Q: What does transition-state theory on r²SCAN+rVV10 give for the reaction Si-CH3 + H2S → Si-SH + CH4 of one molecule with one Si-CH3 bond in hydrogenated amorphous SiCN with 39 atomic percent hydrogen (simulated as Si₃₆N₂₂C₂₈H₅₄) (attack at the Si of one SiN2C2 unit, 1.86 Å bond taken as typical, leaving C attached to 3 H and 1 Si at 110°, 111° and 112° to this bond) (remark: not checked against measurements; the glass is a bond-switching model; no tunnelling or back reaction)?
A: The common logarithm of the preexponential factor A in s⁻¹ (T = 25 °C, zero-point contribution included) is 12.6, the log₁₀ k (k in s⁻¹, from the reactant complex, 400 °C) is -4.6, the log10 of the rate in s⁻¹, normalized per bond, at the equilibrium gas loading for 1 bar and 400 °C is -11.0, the common logarithm of the preexponential factor A in s⁻¹ (T = 400 °C, zero-point contribution included) is 12.4, the log₁₀ k (k in s⁻¹, from the reactant complex, 900 °C) is 2.6 and the log10 of the rate in s⁻¹, normalized per bond, at the equilibrium gas loading for 1 bar and 900 °C is -4.1.

Task: estimate the transition-state theory on r²SCAN+rVV10 result for the reaction Si-O + NH3 → Si-NH2 + H-O of one molecule with one Si-O bond in fluorinated silicate glass (SiOF) containing 7 at.% F (Si₃₆F₈O₆₈ cell) (single site selected for low E_TS, d(Si–O) = 1.61 Å, θ(Si–O–Si) = 135°, attacked Si bonded to 1 F + 3 O, leaving O to 2 Si) (remark: not checked against measurements; the glass is a bond-switching model; other bonds change too; includes the molecule's move from another atom, where it may react more easily; no tunnelling or back reaction).
Answer: common logarithm of the preexponential factor A in s⁻¹ (T = 25 °C, zero-point contribution included) 14.2, log₁₀ k (k in s⁻¹, from the reactant complex, 400 °C) 5.0, common logarithm of the preexponential factor A in s⁻¹ (T = 400 °C, zero-point contribution included) 13.3, log₁₀ k (k in s⁻¹, from the reactant complex, 900 °C) 8.2 and common logarithm of the preexponential factor A in s⁻¹ (T = 900 °C, zero-point contribution included) 13.0

Task: estimate the transition-state theory on r²SCAN+rVV10 result for the reaction Si-O + H2S → Si-SH + H-O of one molecule with one Si-O bond in organosilica glass (SiCOH) with Si:CH3 = 3:2 (model composition Si₂₇C₁₈O₄₅H₅₄) (for one 1.63 Å Si–O bond chosen for its low-energy transition state, attacked Si coordinated by 4 O, leaving O by 2 Si, Si–O–Si angle 126°) (remark: not checked against measurements; the glass is a bond-switching model; no tunnelling or back reaction).
Answer: common logarithm of the preexponential factor A in s⁻¹ (T = 900 °C, zero-point contribution included) 11.9

Q: What does transition-state theory on r²SCAN+rVV10 give for the reaction Si-CH3 + HF → Si-F + CH4 of one molecule with one Si-CH3 bond in hydrogenated a-SiC containing 42 atom % H (Si₄₀C₄₄H₆₀ supercell) (for one 1.85 Å bond chosen for a low-energy transition state, attacked Si bonded to 4 C, leaving C bonded to 3 H and 1 Si at 105°, 111° and 116° to that bond) (remark: not checked against measurements; the glass is a bond-switching model; no tunnelling or back reaction)?
A: The common logarithm of the preexponential factor A in s⁻¹ (T = 900 °C, zero-point contribution included) is 12.3.